Calculated properties

At the r²SCAN level, trigonal MgInGaF6 (No. 149) shows a rms displacement at 298 K (F, c) of 0.153 Å and a rms displacement at 298 K (F, perpendicular to c) of 0.131 Å.

At the r2SCAN+rVV10 level, Na2ZnSn2S6 (Fdd2) shows a rms displacement at 298 K (Na, a) of 0.197 Å, a rms displacement at 298 K (Na, b) of 0.252 Å, a rms displacement at 298 K (Na, c) of 0.179 Å, a rms displacement at 298 K (Zn, a) of 0.137 Å, a rms displacement at 298 K (Zn, b) of 0.117 Å and a rms displacement at 298 K (Zn, c) of 0.138 Å.

At the r2SCAN+rVV10 level, monoclinic Ag2InGaTe2Se2 (No. 5) shows a rms displacement at 298 K (Ag, a) of 0.190 Å, a rms displacement at 298 K (Ag, b) of 0.190 Å, a rms displacement at 298 K (Ag, c) of 0.212 Å, a rms displacement at 298 K (In, a) of 0.139 Å, a rms displacement at 298 K (In, b) of 0.128 Å and a rms displacement at 298 K (In, c) of 0.136 Å.

According to r²SCAN, orthorhombic LuAgSe2 (No. 19) has a rms displacement at 298 K (Se, a) of 0.098 Å, a rms displacement at 298 K (Se, b) of 0.102 Å and a rms displacement at 298 K (Se, c) of 0.100 Å.

According to r2SCAN+rVV10, monoclinic Al3AsTe3 (No. 8) has a rms displacement at 298 K (Al, a) of 0.105 Å, a rms displacement at 298 K (Al, b) of 0.107 Å, a rms displacement at 298 K (Al, c) of 0.107 Å, a rms displacement at 298 K (As, a) of 0.094 Å, a rms displacement at 298 K (As, b) of 0.097 Å and a rms displacement at 298 K (As, c) of 0.097 Å.

At the r²SCAN level, CuPtF6 (Cc) shows a rms displacement at 298 K (Cu, a) of 0.093 Å, a rms displacement at 298 K (Cu, b) of 0.097 Å, a rms displacement at 298 K (Cu, c) of 0.084 Å, a rms displacement at 298 K (Pt, a) of 0.089 Å, a rms displacement at 298 K (Pt, b) of 0.081 Å and a rms displacement at 298 K (Pt, c) of 0.077 Å.

According to r²SCAN, monoclinic SrGe3S4 (No. 6) has a rms displacement at 298 K (Sr, a) of 0.100 Å, a rms displacement at 298 K (Sr, b) of 0.086 Å, a rms displacement at 298 K (Sr, c) of 0.118 Å, a rms displacement at 298 K (Ge, a) of 0.120 Å, a rms displacement at 298 K (Ge, b) of 0.115 Å and a rms displacement at 298 K (Ge, c) of 0.116 Å.

According to r2SCAN+rVV10, trigonal YInSe3 (No. 156) has a rms displacement at 298 K (Y, c) of 0.126 Å, a rms displacement at 298 K (Y, perpendicular to c) of 0.093 Å, a rms displacement at 298 K (In, c) of 0.118 Å, a rms displacement at 298 K (In, perpendicular to c) of 0.114 Å, a rms displacement at 298 K (Se, c) of 0.113 Å and a rms displacement at 298 K (Se, perpendicular to c) of 0.107 Å.

According to r²SCAN, monoclinic LaTaN3 (No. 8) has a rms displacement at 298 K (N, a) of 0.073 Å, a rms displacement at 298 K (N, b) of 0.070 Å and a rms displacement at 298 K (N, c) of 0.079 Å.

According to r²SCAN, CdAl4P4Se (R3m) has a rms displacement at 298 K (Cd, c) of 0.105 Å, a rms displacement at 298 K (Cd, perpendicular to c) of 0.138 Å, a rms displacement at 298 K (Al, c) of 0.089 Å, a rms displacement at 298 K (Al, perpendicular to c) of 0.089 Å, a rms displacement at 298 K (P, c) of 0.086 Å and a rms displacement at 298 K (P, perpendicular to c) of 0.085 Å.

At the r2SCAN+rVV10 level, Ag2CdSnSe2S2 (Fmm2) shows a rms displacement at 298 K (Ag, a) of 0.262 Å, a rms displacement at 298 K (Ag, b) of 0.209 Å, a rms displacement at 298 K (Ag, c) of 0.225 Å, a rms displacement at 298 K (Cd, a) of 0.148 Å, a rms displacement at 298 K (Cd, b) of 0.159 Å and a rms displacement at 298 K (Cd, c) of 0.176 Å.

At the r²SCAN level, orthorhombic MgHgS2 (No. 33) shows a rms displacement at 298 K (S, a) of 0.120 Å, a rms displacement at 298 K (S, b) of 0.120 Å and a rms displacement at 298 K (S, c) of 0.120 Å.

According to r²SCAN, rhombohedral Ag6SbAsS6 (No. 146) has a rms displacement at 298 K (Ag, c) of 0.243 Å, a rms displacement at 298 K (Ag, perpendicular to c) of 0.241 Å, a rms displacement at 298 K (Sb, c) of 0.142 Å, a rms displacement at 298 K (Sb, perpendicular to c) of 0.143 Å, a rms displacement at 298 K (As, c) of 0.135 Å and a rms displacement at 298 K (As, perpendicular to c) of 0.142 Å.

At the r2SCAN+U level, FeNbF6 (P-1) shows a rms displacement at 298 K (Fe, a) of 0.114 Å, a rms displacement at 298 K (Fe, b) of 0.112 Å, a rms displacement at 298 K (Fe, c) of 0.105 Å, a rms displacement at 298 K (Nb, a) of 0.106 Å, a rms displacement at 298 K (Nb, b) of 0.104 Å and a rms displacement at 298 K (Nb, c) of 0.096 Å.

According to r²SCAN, Mn2CrSe3S (Cm) has a rms displacement at 298 K (Se, a) of 0.096 Å, a rms displacement at 298 K (Se, b) of 0.090 Å, a rms displacement at 298 K (Se, c) of 0.091 Å, a rms displacement at 298 K (S, a) of 0.099 Å, a rms displacement at 298 K (S, b) of 0.102 Å and a rms displacement at 298 K (S, c) of 0.092 Å.

At the r2SCAN+rVV10 level, orthorhombic CdZn4Te4S (No. 44) shows a rms displacement at 298 K (Te, a) of 0.108 Å, a rms displacement at 298 K (Te, b) of 0.106 Å, a rms displacement at 298 K (Te, c) of 0.109 Å, a rms displacement at 298 K (S, a) of 0.110 Å, a rms displacement at 298 K (S, b) of 0.103 Å and a rms displacement at 298 K (S, c) of 0.112 Å.

At the r2SCAN+rVV10 level, BaAg2SnSe2S2 (C2) shows a rms displacement at 298 K (Ag, a) of 0.166 Å, a rms displacement at 298 K (Ag, b) of 0.175 Å, a rms displacement at 298 K (Ag, c) of 0.144 Å, a rms displacement at 298 K (Ba, a) of 0.124 Å, a rms displacement at 298 K (Ba, b) of 0.120 Å and a rms displacement at 298 K (Ba, c) of 0.132 Å.

At the r2SCAN+rVV10 level, monoclinic Cd2ZnTe3 (No. 9) shows a rms displacement at 298 K (Te, a) of 0.123 Å, a rms displacement at 298 K (Te, b) of 0.122 Å and a rms displacement at 298 K (Te, c) of 0.124 Å.

According to r2SCAN+rVV10, monoclinic Cu2HgGeTe2Se2 (No. 5) has a rms displacement at 298 K (Ge, a) of 0.099 Å, a rms displacement at 298 K (Ge, b) of 0.103 Å, a rms displacement at 298 K (Ge, c) of 0.104 Å, a rms displacement at 298 K (Te, a) of 0.114 Å, a rms displacement at 298 K (Te, b) of 0.109 Å and a rms displacement at 298 K (Te, c) of 0.110 Å.

At the r²SCAN level, orthorhombic GaNbO4 (gallium niobate) (No. 30) shows a rms displacement at 298 K (O, a) of 0.071 Å, a rms displacement at 298 K (O, b) of 0.074 Å and a rms displacement at 298 K (O, c) of 0.075 Å.

At the r2SCAN+rVV10 level, HgCd2S3 (Cmc21) shows a rms displacement at 298 K (Hg, a) of 0.170 Å, a rms displacement at 298 K (Hg, b) of 0.177 Å, a rms displacement at 298 K (Hg, c) of 0.182 Å, a rms displacement at 298 K (Cd, a) of 0.142 Å, a rms displacement at 298 K (Cd, b) of 0.141 Å and a rms displacement at 298 K (Cd, c) of 0.146 Å.

At the r²SCAN level, monoclinic Ag4CdGe2S7 (No. 9) shows a rms displacement at 298 K (Ge, a) of 0.106 Å, a rms displacement at 298 K (Ge, b) of 0.108 Å, a rms displacement at 298 K (Ge, c) of 0.110 Å, a rms displacement at 298 K (S, a) of 0.134 Å, a rms displacement at 298 K (S, b) of 0.139 Å and a rms displacement at 298 K (S, c) of 0.129 Å.

At the r2SCAN+rVV10 level, Ag2CdSnSeS3 (Cm) shows a rms displacement at 298 K (S, a) of 0.161 Å, a rms displacement at 298 K (S, b) of 0.146 Å and a rms displacement at 298 K (S, c) of 0.144 Å.

At the r²SCAN level, SrTi2O5 (C2) shows a rms displacement at 298 K (O, a) of 0.095 Å, a rms displacement at 298 K (O, b) of 0.088 Å and a rms displacement at 298 K (O, c) of 0.093 Å.